First-principles data

With HISS, we obtain for an Au substitutional on Zr in monoclinic zirconia (net spin moment: 1 μB for charge 0, 0 μB for charge -1) (remark: one charge is never the lowest (negative U); this method missed its lab check) an ε(0/-1) − E_v of 1.67 eV and an E_c − ε(0/-1) of 4.46 eV. Calculations on a vacancy on the Ga sublattice in gallium antimonide (most stable configuration of each charge state) with HSE (remark: the spin is unsure; not checked against measurements) yield an ε(-1/-2) − E_v of 0.25 eV, a pressure coefficient of ε(-1/-2) − E_V of 4 meV/GPa and a shift per unit pressure of the (-1/-2) trap depth measured from the conduction band edge, E_C − E_T of 149 meV/GPa. With HSE, we obtain for a P substitutional on O in YAG garnet (remark: an unsure finite-size correction; the host's gap may be too narrow; not checked against measurements) an ε(+7/+5) − E_v of 1.30 eV and an E_c − ε(+7/+5) of 4.99 eV. With DD-r2SCAN, we obtain for an O substitutional on N in aluminum nitride (net spin moment: 0 μB for charge +1, 1 μB for charge 0) (remark: one charge is never the lowest (negative U)) an ε(+1/0) − E_v of 5.84 eV and an E_c − ε(+1/0) of 0.81 eV. With HSE, we obtain for a Mg substitutional on Ge in alpha-quartz germanium dioxide (total magnetic moment 0 μB for q = 0 and 1 μB for q = -1, metastable configuration at q = 0) (remark: it has rearranged away from the named sites) an ε(0/-1) − E_v of 2.04 eV and an E_c − ε(0/-1) of 3.54 eV. Calculations on an interstitial Au atom in rutile magnesium fluoride in P4₂/mnm, #136 with HSE (remark: a lower state may be missing; spin-orbit coupling matters here, and is left out; less sure for a partly filled d or f shell; the carriers may be the host's own; a charge may not be stable; the host's gap may be too narrow; the guest may have taken a host atom's site; this method missed its lab check) yield an ε(+3/+2) − E_v of 1.09 eV and an E_c − ε(+3/+2) of 8.38 eV. Calculations on a Mn substitutional on Ta in orthorhombic tantalum(V) nitride (8f Wyckoff site, 6 N neighbours, mean distance 2.09 Å) with DD-RSH-CAM (remark: a lower state may be missing; less sure for a partly filled d or f shell; this method missed its lab check) yield an ε(-1/-2) − E_v of 1.00 eV and an E_c − ε(-1/-2) of 1.31 eV. Calculations on Ga on the P site in gallium phosphide (most stable configuration of each charge state) with DD-r2SCAN (remark: not checked against measurements) yield an ε(-1/-2) − E_v of 1.23 eV, a pressure coefficient of ε(-1/-2) − E_V of 5 meV/GPa and a shift per unit pressure of the (-1/-2) trap depth measured from the conduction band edge, E_C − E_T of -23 meV/GPa. Calculations on a Ni substitutional on Zn in tetragonal MgZnSe₂ in P-4m2, #115 (atomically ordered alloy) with r2SCAN+rVV10 with HSE06 band edges (remark: less sure for a partly filled d or f shell; the host's gap may be too narrow; this method missed its lab check) yield an ε(+1/0) − E_v of 0.42 eV, an E_c − ε(+1/0) of 2.52 eV, an ε(0/-1) − E_v of 2.29 eV and an E_c − ε(0/-1) of 0.65 eV. Calculations on an interstitial Pt atom in tetragonal perovskite barium titanate with DD-RSH-CAM (remark: the perfect host is probably unstable at 0 K; a lower state may be missing; spin-orbit coupling matters here, and is left out; less sure for a partly filled d or f shell; this method missed its lab check) yield an ε(+4/+3) − E_v of 0.54 eV, an E_c − ε(+4/+3) of 3.78 eV, an ε(+3/+2) − E_v of 0.96 eV and an E_c − ε(+3/+2) of 3.36 eV. Calculations on a N substitutional on O in orthorhombic lead zirconate in Pbam, #55 (4f site with 2 Zr neighbours at a mean 2.05 Å) with r2SCAN with HSE06 band edges (remark: an unsure finite-size correction; the host's gap is unsure; this method missed its lab check) yield an ε(+5/+2) − E_v of 1.08 eV and an E_c − ε(+5/+2) of 2.77 eV. Calculations on tantalum ad-atom on a single freestanding sheet of 2H-phase MoS₂ with HSE (remark: the same atoms are lower as another defect; such values missed their lab check) yield an ε(+1/0) − E_v of 1.12 eV, an E_c − ε(+1/0) of 1.11 eV and a defect level ε(+1/0) with respect to the vacuum level of -5.26 eV. With r²SCAN, we obtain for an interstitial N atom in bixbyite indium oxide (net spin moment: 2 μB for charge +1, 1 μB for charge 0) (remark: this method missed its lab check) an ε(+1/0) − E_v of 1.53 eV and an E_c − ε(+1/0) of 0.14 eV. Calculations on an adsorbed titanium atom on freestanding single-layer WSe₂ (2H phase) under a biaxial tensile strain of 2% with dielectric-dependent range-separated hybrid r2SCAN (remark: such values missed their lab check) yield an ε(+2/+1) − E_v of 0.29 eV, an E_c − ε(+2/+1) of 2.00 eV, a defect level ε(+2/+1) with respect to the vacuum level of -5.56 eV, an ε(+1/0) − E_v of 0.60 eV, an E_c − ε(+1/0) of 1.69 eV and a defect level ε(+1/0) with respect to the vacuum level of -5.25 eV. With DD-RSH-CAM, we obtain for a Fe substitutional on Be in bromellite (beryllium oxide) (remark: less sure for a partly filled d or f shell; the carriers may be the host's own; a charge may not be stable; the host's gap may be too wide; this method missed its lab check) an ε(+3/+1) − E_v of 0.81 eV and an E_c − ε(+3/+1) of 10.85 eV. Calculations on Pt on Y's site in YAl3N4 in Cm (an ordered alloy) with DD-RSH-CAM (remark: spin-orbit coupling matters here, and is left out; less sure for a partly filled d or f shell; a charge may not be stable) yield an ε(-2/-3) − E_v of 4.10 eV and an E_c − ε(-2/-3) of 0.16 eV. With DD-RSH-CAM, we obtain for interstitial Si in GeAsSe in Pnna (remark: a lower state may be missing; a charge may not be stable; this method missed its lab check) an ε(+4/+2) − E_v of 0.13 eV. With DD-RSH-CAM, we obtain for C on Se's site in Zn4SeS3 in P-43m (an ordered alloy) an ε(+3/+2) − E_v of 0.74 eV, an E_c − ε(+3/+2) of 2.97 eV, an ε(+2/0) − E_v of 0.82 eV, an E_c − ε(+2/0) of 2.88 eV, an ε(0/-1) − E_v of 1.36 eV and an E_c − ε(0/-1) of 2.35 eV. With DD-r2SCAN, we obtain for Cd on Ga's site next to Sn on Ga's site in wurtzite GaN in P63mc (in its lowest form at each charge) (remark: not checked against measurements) an ε(+1/0) − E_v of 0.35 eV, a pressure coefficient of ε(+1/0) − E_V of -5 meV/GPa and a shift per unit pressure of the (+1/0) trap depth measured from the conduction band edge, E_C − E_T of 43 meV/GPa. With DD-r2SCAN, we obtain for an Ir substitutional on Zn in zinc oxide (net spin moment: 2 μB for charge +1, 3 μB for charge 0) an ε(+1/0) − E_v of 2.56 eV and an E_c − ε(+1/0) of 0.79 eV. Calculations on one Y atom dissolved in the fluorosilicate dielectric (SiOF) with 7% F (averaged over the lowest-energy site in each cell) with HSE06 on r2SCAN geometries (remark: not checked against measurements; the glass is a bond-switching model; charge or spin leaves the guest in some cells) yield an ε(+1/0) − E_v of 6.08 eV. With HISS, we obtain for the complex formed by an interstitial F atom and a Mg substitutional on Si in 4H-silicon carbide in P6₃mc, #186 (at the h site of Si, total magnetic moment 1 μ_B for q = -2 and 0 μ_B for q = -3) (remark: one charge is never the lowest (negative U); the pair isn't bound at some charges; this method missed its lab check) an ε(-2/-3) − E_v of 2.48 eV and an E_c − ε(-2/-3) of 1.20 eV. With HSE, we obtain for a Ce substitutional on Ta in LiNbO3-type lithium tantalate (remark: less sure for a partly filled d or f shell; the host's gap is unsure; not checked against measurements) an ε(+3/+1) − E_v of 1.16 eV, an E_c − ε(+3/+1) of 4.27 eV, an ε(+1/-1) − E_v of 1.24 eV, an E_c − ε(+1/-1) of 4.19 eV, an ε(-1/-2) − E_v of 4.14 eV and an E_c − ε(-1/-2) of 1.29 eV. Calculations on a La substitutional on Zn in orthorhombic MgZnO₂ in Pmc2₁, #26 (atomically ordered alloy) with r2SCAN with HSE06 band edges + a hydrogenic model with r2SCAN's band mass (remark: less sure for a partly filled d or f shell; the host's gap may be too narrow; this method missed its lab check) yield an ε(+1/0) − E_v of 3.78 eV and an E_c − ε(+1/0) of 0.08 eV.